Calculated properties

cubic WSe₃ (tungsten triselenide) [Pm3̄m] by PBEsol → density of states within about 0.2 eV of the Fermi level 0.683 states/eV per atom, mean Fermi velocity 5.980 10⁵ m/s
trigonal HfTiS₃Se [P3m1] by rVV10 (remark: doubtful) → density of states within about 0.2 eV of the Fermi level 0.089 states/eV per atom